Task: estimate the PBEsol on HSE06 geometries result for a complex of Sc incorporated on the Zr sublattice and a vacancy on the O sublattice in monoclinic ZrO<sub>2</sub> [P2<sub>1</sub>/c] (charge 0, spin 1/2, on the O site with 3 Zr at a mean 2.09 Å, about C1 symmetry, nucleus: Zr with 6 O at 2.04 to 2.26 Å, 3.45 Å from the atom with the most spin).
Answer: integrated spin magnetization in the atom's Voronoi volume 0.224 electrons

Q: What does PBEsol on HSE06 geometries give for a complex of F incorporated on the O sublattice and P incorporated on the Si sublattice in zircon-type HfSiO<sub>4</sub> (charge +1, spin 1/2, about Cs symmetry, nucleus: F with 2 Hf at 2.08 to 2.22 Å and 1 O at 2.38 Å, part of the defect, 2.62 Å from the atom with the most spin) (remark: this charge is never the stable one)?
A: The integrated spin magnetization in the atom's Voronoi volume is 0.001 electrons.

Task: estimate the DD-PBE0 on HSE06 geometries result for Au on a lattice site in diamond-cubic Ge [Fd-3m] (at the measured lattice, charge 0, spin 1/2, about Cs symmetry, nucleus: Au with 4 Ge at 2.42 to 2.48 Å, part of the defect, 2.48 Å from the atom with the most spin) (remark: sensitive to the k-mesh).
Answer: integrated spin magnetization in the atom's Voronoi volume 0.129 electrons

Q: What does DD-PBE0 on HSE06 geometries give for Cd on Hf's site in monoclinic HfO2 [P21/c] (charge -1, spin 1/2, about C1 symmetry, nucleus: Hf with 7 O at 2.08 to 2.16 Å, 2.08 Å from the atom with the most spin) (remark: this charge is never the stable one)?
A: The integrated spin magnetization in the atom's Voronoi volume is -0.016 electrons.

Task: estimate the r2SCAN on HSE06 geometries result for Os incorporated on the Si sublattice in 4H-SiC [P6<sub>3</sub>mc] (4H polytype, charge -1, spin 1/2, on the hexagonal site of Si, about Cs symmetry, nucleus: C with 4 Si at 1.88 to 1.90 Å, 4.77 Å from the atom with the most spin).
Answer: integrated spin magnetization in the atom's Voronoi volume 0.011 electrons

Task: estimate the PBEsol on HSE06 geometries result for a complex of N incorporated on the O sublattice and a vacancy on the O sublattice in zircon-type ZrSiO<sub>4</sub> (charge 0, spin 1/2, about Cs symmetry, nucleus: Si with 2 O at 1.63 Å and 1 N at 1.64 Å, with the most spin) (remark: this charge is never the stable one).
Answer: integrated spin magnetization in the atom's Voronoi volume 0.410 electrons

Task: estimate the r2SCAN on HSE06 geometries result for a complex of C incorporated on the O sublattice and F incorporated on the O sublattice in HfZrO<sub>4</sub> [Pc] (polar orthorhombic phase, Hf and Zr in alternate (001) planes, charge -2, spin 1/2, on the O site with 1 Hf and 2 Zr at a mean 2.11 Å and the O site with 2 Hf and 2 Zr at a mean 2.19 Å, about C1 symmetry, nucleus: C with 2 Zr at 2.09 to 2.15 Å and 2 Hf at 2.12 to 2.14 Å, part of the defect, 4.67 Å from the atom with the most spin).
Answer: integrated spin magnetization in the atom's Voronoi volume 0.000 electrons

Task: estimate the HSE06 result for a complex of N incorporated on the O sublattice and a vacancy on the Y sublattice in C-type Y<sub>2</sub>O<sub>3</sub> (charge -1, spin 1/2, on the Y site with 6 O at a mean 2.28 Å, about C1 symmetry, nucleus: Y with 5 O at 2.21 to 2.34 Å and 1 N at 2.55 Å, 2.55 Å from the atom with the most spin) (remark: this charge is never the stable one).
Answer: integrated spin magnetization in the atom's Voronoi volume 0.001 electrons, local s-channel spin population (PAW-sphere projection) -0.001 electrons, p-projected spin magnetization within the atom's PAW sphere -0.001 electrons, N<sub>d</sub>↑ − N<sub>d</sub>↓ in the atom's PAW sphere 0.002 electrons and f-projected spin magnetization within the atom's PAW sphere 0.001 electrons